Calculated properties

A Cl atom (in Cl4Ta; bonded to Ta; one of 4 alike) of the adsorbed product of the step O-H* + TaCl5 → O-TaCl4* + HCl on hydroxylated (0001) surface of hexagonal La₂O₃ with 10.0 OH groups per nm² (adsorbate coverage of 0.83 per nm²) was studied in HSE06 ΔSCF on r2SCAN+rVV10 geometries (remark: not checked against measurements; one of several forms of this termination; the surface is metastable, as it has a lower form; the product may have lower forms; a little less sure, as it converged slowly), where its Cl 2p3/2 BE shift from the 5-atom average of Cl bonded to Ta in gas-phase TaCl₅ equals -2.23 eV.
EtSH adsorbed on GaN(0001), with H on three in four of the top Ga atoms (intact molecule, surface coverage 0.95 nm^-2) was studied in rev-vdW-DF2//r2SCAN+rVV10 (remark: not checked against measurements; the slab has an unscreened polarization field), where its E_slab+ads − E_slab − E_ads,free equals -1.27 eV.
the aqueous Hf(OH)₃-OHf(OH)₃ + OH⁻ reaction (Hf–O cleavage, HfO₂ cluster model) (1 M etchant, +4 explicit H2O, hydrolytic cleavage) was studied in ωB97M-V/C-PCM//B3LYP-D4 (remark: this method missed its lab check; the metal has fewer neighbors than in many solids, so may react far more easily than its film; the metal may hold too few waters; ωB97M-V's barriers on metals are below measured ones; forms with a further bridge, which can be much lower, were left out), where its Gibbs energy of activation at 25 °C taken as the largest increase from the reactants or any preceding minimum equals 53.3 kJ mol⁻¹ and its log10 of the per-bond transition state theory rate in s⁻¹ at 25 °C in 1 M etchant equals 3.5.
Iridium diffusion via vacancies in Ti₅Si₃ (P6₃/mcm) (Ti-substitutional, in a pair with V_Ti, rich limits at Δμi = 0 or zero vacancy formation energy, whichever is reached first, without other compounds) was studied in optB86b-vdW on r2SCAN geometries (remark: the same calculation in r2SCAN missed its lab check; diffusion in real samples may be far faster), where its activation energy of diffusion with equilibrium vacancies, Ti-rich equals 5.45 eV and its activation energy of diffusion with equilibrium vacancies, Si-rich equals 4.20 eV.
Substitutional rhodium on the silicon site (RhSi) in 4H-SiC (4H polytype, charge -2, spin 3/2, on the hexagonal site of Si, about C3v symmetry, nucleus: C with 4 Si at 1.87 to 1.91 Å, 4.79 Å from the atom with the most spin, mean of 3 alike) was studied in r2SCAN on HSE06 geometries, where its Voronoi atomic spin population ρ equals 0.013 electrons.
Within r2SCAN+rVV10 on rev-vdW-DF2 geometries, an ordered monolayer of the thiol C12H26S (R-SH → RS* + ½ H2, R = dodecyl) on unmodified RuAl (110) surface (areal density 5.32 nm⁻², 2-molecule supercell) (remark: not checked against measurements; r2SCAN+rVV10's magnetism here may be an artefact) is found to have a grafting energy per molecule from the vapour onto the ungrafted surface (favourable when negative) of -3.05 eV and a bare-substrate work function of 4.81 eV.
An O atom (bonded to 2 Si at 1.60 to 1.66 Å with an angle of 134°; 3.4 Å from the defect's centre; 1.5 Å into the amorphous SiO2 from the interface) at a Ge dangling bond (backed by two Ge and one Si) (charge -1; 0.3 Å into the Si0.25Ge0.75 from the interface) in a stack of unstrained Si₀.₂₅Ge₀.₇₅(001) with an overlayer of SiO₂ was studied in HSE06 ΔSCF (remark: atoms' shifts narrowly missed their lab check; one small model of the interface; the alloy is an ordered stand-in), where its O 1s chemical shift from the average binding energy in the bulk-like region of the amorphous SiO₂ in the absence of the defect equals -1.52 eV.
A Ga atom (bonded to 5 O; 3.27 Å from the defect) at an O vacancy holding one H (charge -1; as H on metal; the missing O was bonded to 2 In, 1 Ga and 1 Zn; nearest metals Zn at 1.9 Å, In at 2.3 Å, In at 2.3 Å, Ga at 2.5 Å and In at 3.4 Å) in amorphous In-Ga-Zn-O (In:Ga:Zn = 1:2:1) was studied in LAK on r2SCAN geometries (remark: such values missed their lab check; a learned potential made the glass; it may ionize in a larger cell; metals trap two of the electrons, and in HSE06 such forms are almost never as stable as charge +1), where its C_Q(⁷¹Ga) equals 15.3 MHz.